Formula & Space group & Method & Remark & Result \\
\hline
VBaF4 & Cmc2_1 & r²SCAN+U, an upper bound & - & potential well depth ΔE of the polar state 23.2 meV atom⁻¹; ferroelectric switching barrier 23.2 meV atom⁻¹ \\
Rh2CuO6 & Pnnm & r²SCAN+U+rVV10 & - & atomic volume 10.1 Å3/atom \\
Mo9Ca3P4 & P6_3/mmc & r2SCAN meta-GGA & - & magnetic moment per atom 0.00 μ_B/atom \\
yttrium platinum bismuthide & F-43m & r²SCAN+rVV10 & - & magnetic moment per atom 0.00 μ_B/atom \\
NiPd5Tl2H & P4/mmm & DFT (PBEsol) & - & compression modulus 166 GPa \\
TiCuNd2O6 & P-1 & r2SCAN meta-GGA & - & density 6.83 g/cm³ \\
InSc3Se4 & C2/m & r²SCAN+rVV10 & - & atomic volume 24.5 Å3/atom \\
IrCu4O4 & Immm & r2SCAN meta-GGA & the magnetic order is undecided & site magnetic moment (max.) 0.28 Bohr magnetons; volume magnetization μ_0M 0.10 T; magnitude of the spin polarization at the Fermi level 68 % \\